First-principles data

Crystal & Symmetry & Method & Result \\
\hline
CuP$_4$Se$_3$Cl & P2$_1$/c, no. 14 & r2SCAN+rVV10 & average Bader volume of Cu 13.8 Å3; average Bader volume of P 20.3 Å3; average Bader volume of Se 31.2 Å3; average Bader volume of Cl 27.4 Å3 \\
C15H12N2OS & P-1 & r2SCAN+rVV10 & average Bader volume of C 9.9 Å3; average Bader volume of H 6.1 Å3; average Bader volume of O 16.6 Å3; average Bader volume of N 15.9 Å3; average Bader volume of S 25.1 Å3 \\